Q: What does r2SCAN+rVV10 on rescaled r2SCAN geometries give for He trapped at a vacancy of N in cubic HfN (Fm3̄m) (3 Hf and 3 N around the helium atom) (remark: not checked against measurements)?
A: The binding energy of interstitial He to the vacancy (positive if they attract, without zero-point energy) is 0.74 eV and the binding energy of interstitial He to the vacancy (positive if they attract, with zero-point energy from r2SCAN) is 0.78 eV.

Q: What does r2SCAN+rVV10 on rescaled r2SCAN geometries give for He trapped at a vacancy of Al in cubic ScAl (Pm3̄m) (8 Sc and 6 Al around the helium atom) (remark: not checked against measurements)?
A: The binding energy of interstitial He to the vacancy (positive if they attract, without zero-point energy) is 1.41 eV and the binding energy of interstitial He to the vacancy (positive if they attract, with zero-point energy from r2SCAN) is 1.47 eV.

Task: estimate the PBEsol on rescaled r2SCAN geometries result for He trapped at a vacancy of Al in cubic Ni₃Al (Pm3̄m) (He coordinated by 12 Ni) (remark: not checked against measurements; run without spin, though r2SCAN would give the crystal moments).
Answer: binding energy of interstitial He to the vacancy (positive if they attract, without zero-point energy) 2.56 eV and binding energy of interstitial He to the vacancy (positive if they attract, with zero-point energy from r2SCAN) 2.54 eV

Task: estimate the r2SCAN+rVV10 on rescaled r2SCAN geometries result for He trapped at a vacancy of Ir in cubic IrAl (Pm3̄m) (8 Al and 6 Ir around the helium atom) (remark: not checked against measurements; the real crystal is probably full of vacancies, unlike this ideal one).
Answer: binding energy of interstitial He to the vacancy (positive if they attract, without zero-point energy) 4.36 eV and binding energy of interstitial He to the vacancy (positive if they attract, with zero-point energy from r2SCAN) 4.40 eV

Task: estimate the RPBE on rescaled r2SCAN geometries result for He trapped at a vacancy of Nb in tetragonal NbAl₃ (I4/mmm) (He coordinated by 12 Al) (remark: not checked against measurements).
Answer: binding energy of interstitial He to the vacancy (positive if they attract, without zero-point energy) 2.77 eV and binding energy of interstitial He to the vacancy (positive if they attract, with zero-point energy from r2SCAN) 2.80 eV

Task: estimate the PBEsol on rescaled RPBE geometries result for He trapped at a vacancy in hexagonal Co (P6₃/mmc) (ferromagnetic, He with 12 Co neighbors) (remark: not checked against measurements).
Answer: binding energy of interstitial He to the vacancy (positive if they attract, without zero-point energy) 2.51 eV and binding energy of interstitial He to the vacancy (positive if they attract, with zero-point energy from RPBE) 2.52 eV

Task: estimate the r²SCAN result for He trapped at a vacancy of N in tetragonal Ti₂N (P4₂/mnm) (He coordinated by 4 Ti) (remark: not checked against measurements).
Answer: binding energy of interstitial He to the vacancy (positive if they attract, without zero-point energy) 0.40 eV and binding energy of interstitial He to the vacancy (positive if they attract, with zero-point energy) 0.39 eV